When cubic Nb$_3$Al$_2$C (#213) is calculated with GGA-PBEsol, the computed gap between filled and empty levels is 0.000 eV.
When the (11-20) surface of SrCuBi (R3m) (4.6 Å film) is calculated with GGA-PBEsol, the surface energy is 0.6 J/m².
When the (110) surface of HfZrMoZn (F-43m) (7.0 Å film) is calculated with GGA-PBEsol, the density of states within about 0.2 eV of the Fermi level is 1.132 states/eV per atom.
When a Mn-for-Nb substitution in Cr3Si-type Nb$_3$Si (1 in 24) is calculated with HSE, the density of states within about 0.4 eV of the Fermi level is 0.810 states/eV per atom.
We ran HSE12 on a neutral Na monovacancy (next to 3 S and 3 Se) in trigonal Na$_2$Nb$_2$Se$_3$S (#156) (32-atom cell) (remark: doubtful) and found that its net spin moment of the cell is 0.500 μB and its largest spin moment on one atom is 0.116 μB.
In the lab, SrSi2 (SrSi2 type, P4332) shows a bulk modulus of 50.3 GPa. When trigonal SrSi$_2$ (#164) is calculated with PET-MAD-S 1.6 (machine-learned potential), the bulk modulus is 52 GPa.
When a (110)-oriented film of AuAg$_6$Zn$_2$ (about 11 Å thick (on the ordered crystal's own axes), with Cu for the outermost Ag) is calculated with GGA-PBEsol (remark: doubtful: the cells may differ in a second way, such as a distortion that only some of them made, so their differences needn't come from the stated change), the work function is 4.6 eV.
When cubic Y$_6$Ga$_2$O (#225) is calculated with vdW-DF2, the density of states within about 0.4 eV of the Fermi level is 0.906 states/eV per atom.
When rhombohedral Nb$_3$W$_2$Mo$_2$(10$\bar{1}$1) surface (#166) (7.7 Å film) is calculated with r2SCAN+SOC, the work function is 4.2 eV.
When rhombohedral Au$_3$AgZn$_4$(11$\bar{2}$0) surface (#166) (11.0 Å film) is calculated with MACE-MPA-0 (machine-learned potential), the surface energy is 0.7 J/m².
When triclinic HfTiZr$_2$Se$_2$Te$_6$ (#1) is calculated with r2SCAN+D3(BJ), the formation energy is -1.1 eV per atom.
We ran r²SCAN on orthorhombic Fr$_2$NiH$_2$F$_2$ (#69) (remark: doubtful) and found that its hole mass (harmonic mean over directions) is 7.264 m_e.
When monoclinic Cs$_2$Hg$_2$Br$_2$I$_3$Cl (#6) is calculated with r²SCAN (remark: doubtful: the cell and its end members may not have kept one structure), the energy of mixing from CsHgBrI2 and CsHgBrCl2 in the P21/m structure is 5.322 meV/atom.
When a neutral S-on-Se antisite (site 1 of 5) in monoclinic Ta$_2$W$_3$S$_5$Se$_5$ (#8) (30-atom cell, from the pure elements) is calculated with optB88-vdW (remark: doubtful: it includes the strain energy of another functional's geometry), the formation energy is -0.8 eV.
We ran vdW-DF2 on a neutral P monovacancy (site 7 of 8) in trigonal TaNbMo$_2$P$_4$ (#156) (48-atom cell, from the pure elements) (remark: doubtful: it includes the strain energy of another functional's geometry) and found that its formation energy is 2.4 eV.
When monoclinic Ba$_2$LaTaO$_6$ (#12) is calculated with GGA-PBEsol, the bulk modulus is 132 GPa.